BEEF-vdW gives BiSbSTeSe (space group Cm) an effective mass of electrons of 0.17 m_0.
TASK gives Pb2Cd3S3Te2 (space group R3m) an effective mass of electrons of 0.40 m_0.